[HISS] an O vacancy near the interface of amorphous SiO2 on amorphous InGaZnO4, 3.3 Å into the amorphous InGaZnO4 from interface 1, total charge +1, reaction: H in the O vacancy → the vacancy + H on a nearby anion (remark: one path at one site in one model; the reactants have a lower arrangement; not checked against measurements): forward reaction barrier = 1.50 eV, reaction energy, ΔE = -0.02 eV
[r2SCAN+rVV10] trivalent carbon defect bonded to three silicon atoms near the interface of SiO2 on the polar faces of 4H-SiC, 0.8 Å into the 4H-SiC from interface 2, the C face, (000-1), of 4H-SiC against SiO2, total charge 0, reaction: C• + HF → C-F + H (remark: one path at one site in one model; not checked against measurements): forward reaction barrier = 2.48 eV, Ea,rev = 0.92 eV, reaction energy, ΔE = 1.56 eV
[DFT-r2SCAN] SiO2/Si0.75Ge0.25(001) strained to Si, Si dangling bond (backed by two Si and one Ge, a model of the Pb1 centre) near the interface, 1.0 Å into the Si0.75Ge0.25 from interface 1, total charge -1, reaction: Si-H + H in a bond of the channel → bare Si + H2 (remark: one path at one site in one model; the bonds that change differ from those named; the reactants have a lower arrangement; the same calculation in HSE06 missed its lab check): forward reaction barrier = 1.13 eV
[DFT-r2SCAN] Si dangling bond backed by two O and one Si near the SiO2/Si(110) interface, 1.4 Å into the amorphous SiO2 from interface 1, total charge -1, reaction: Si-H + H in a bond of the channel → bare Si + H2 (remark: one path at one site in one model; the bonds that change differ from those named; the same calculation in HSE06 missed its lab check): forward reaction barrier = 1.70 eV
[DFT-HSE06] regular network O atom close to the interface of amorphous Al2O3 on amorphous InGa3Zn2O8, 6.5 Å into the amorphous InGa3Zn2O8 from interface 2, total charge +1, reaction: O-H → H on another O, sought towards the channel's middle (remark: one path at one site in one model; the reactants have a lower arrangement; not checked against measurements): forward reaction barrier = 0.21 eV, reaction energy, ΔE = -0.19 eV
[DFT-r2SCAN] a Si dangling bond (backed by three Si) near the interface of HfO2/SiO2 on Si(001), 0.6 Å into the Si from interface 4, the lower (001) face of Si against SiO2, total charge 0, reaction: Si-H → bare Si + H on a nearby anion (remark: one path at one site in one model; the same calculation in HSE06 missed its lab check): forward reaction barrier = 2.28 eV
[RPBE] N-Si2 dangling bond near the polar GaN/Si3N4 interfaces, 3.3 Å into the amorphous Si3N4 from interface 2, the N face, (000-1), of GaN against Si3N4, total charge 0, reaction: N-H → bare N + H on a nearby anion (remark: one path at one site in one model; the reactants have a lower arrangement; not checked against measurements): forward reaction barrier = 1.63 eV, reaction energy, ΔE = 1.28 eV